Simulation summary

Within PBEsol, As substituting for Si (site 5 of 5) in Ti8Si7Ge (space group P2/m) (1 in 14) is found to have a substitution energy of 0.16 eV.
Cd incorporated on the Ga sublattice (site 2 of 3) in Ga3AsP2 (space group P21, no. 4) (1 out of 12) was studied in PET-MAD-S 1.6 (machine-learned potential), where its substitution energy equals 1.21 eV.
Hg incorporated on the In sublattice (site 2 of 3) in Al2In3As5 (space group R3m, no. 160) (1 out of 12) was studied in r2SCAN+rVV10 (remark: doubtful: it includes the strain energy of another functional's geometry), where its substitution energy equals 1.42 eV.
Within PBE, Ru incorporated on the Pd sublattice (next to 12 Pd) in Pd2Pt (space group P-3m1, no. 164) (1 out of 16) is found to have a substitution energy of 0.62 eV.